Simulation summary

Q: What does r2SCAN+rVV10 give for the reaction Si-C + H2O → Si-OH + H-C of one molecule with one Si-C bond in amorphous hydrogenated silicon carbide (a-SiC:H) containing 42 at.% hydrogen (Si40C44H60 model) (at one 1.88 Å bond picked as typical, with the attacked Si bonded to 4 C, and the leaving C to 2 H and 2 Si at angles of 107°, 108° and 111° to the bond, in the product) (remark: the glass is a bond-switching model)?
A: The internuclear distance r between the attacked silicon and the leaving carbon is 3.22 angstrom, the Si–O_mol distance at the attacked Si is 1.67 angstrom, the d(O_molecule–H_transferred) is 2.45 angstrom and the d(C_leaving–H_transferred) is 1.08 angstrom.

Task: estimate the r2SCAN+rVV10 result for the reaction Si-C + HCl → Si-Cl + H-C of one molecule with one Si-C bond in hydrogenated amorphous silicon carbon nitride (SiCN:H) with 39 at.% H (model composition Si36N22C28H54) (at one 1.85 Å bond picked as typical, with the attacked Si bonded to 1 H, 1 N and 2 C, and the leaving C to 1 H and 3 Si at angles of 106°, 110° and 116° to the bond, in the product) (remark: the glass is a bond-switching model).
Answer: internuclear distance r between the attacked silicon and the leaving carbon 2.78 angstrom, Si–Cl_mol distance at the attacked Si 2.11 angstrom, d(Cl_molecule–H_transferred) 4.05 angstrom and d(C_leaving–H_transferred) 1.08 angstrom

Q: What does r2SCAN+rVV10 give for the reaction Si-CH3 + H2S → Si-SH + CH4 of one molecule with one Si-CH3 bond in organosilicate glass (SiCOH) with CH3/Si = 2/3 (Si27C18O45H54 model) (at one 1.83 Å bond picked as typical, with the attacked Si bonded to 3 O and 1 C, and the leaving C to 3 H and 1 Si at angles of 109°, 110° and 113° to the bond, with the molecule beside it, before it reacts) (remark: the glass is a bond-switching model)?
A: The internuclear distance r between the attacked silicon and the leaving carbon is 1.83 angstrom, the Si–S_mol distance at the attacked Si is 3.84 angstrom, the d(S_molecule–H_transferred) is 1.34 angstrom and the d(C_leaving–H_transferred) is 4.04 angstrom.